LAK on r²SCAN geometries predicts that an In atom (bonded to 4 O and 1 H; to 5 O without the defect; 2.13 Å from the defect) at an O vacancy holding two H (charge +2; as one H on metal and a hydroxyl; the missing O was bonded to 2 In and 2 Zn; nearest metals In at 1.9 Å, In at 2.1 Å, Zn at 2.4 Å, Zn at 3.1 Å and Ga at 3.6 Å) in amorphous InGaZnO4 of low density (5.53 g/cm³) (remark: such values missed their lab check, which had only other elements; a learned potential made the glass) has an indium-115 quadrupolar coupling C_Q of -207 MHz. ωB97M-V//r²SCAN+rVV10 predicts that the reaction O-AlMe(OiPr)* + H2O + H2O → O-Al(OH)(OiPr)* + CH4 + H2O (co-reactant's ligand exchange; following O-H* + AlMe2(OiPr) → O-AlMe(OiPr)* + CH4; the grafted Al is bonded to one O and one OH of the surface) on hydroxylated (101) surface of α-cristobalite SiO₂, 4.9 OH nm⁻², all single silanols (1.63 nm² cell) (remark: r2SCAN+rVV10 missed its lab check on barriers) has a surface reaction barrier from the adsorbed reactant, E_act of 1.29 eV, a saddle-point energy relative to the separated reactants of -0.23 eV and an activation energy of the reverse reaction starting from the adsorbed products of 1.84 eV.